Computed values

Compound, Symmetry, Method, Result
Cr5Te6Se2, #12, r²SCAN, Cr–Se nearest-neighbor distance 2.48 Å; Cr–Te nearest-neighbor distance 2.73 Å
Zn4AgBa2Si3, #115, r²SCAN, Zn–Si nearest-neighbor distance 2.54 Å; Ag–Zn nearest-neighbor distance 2.61 Å; Ba–Si nearest-neighbor distance 3.39 Å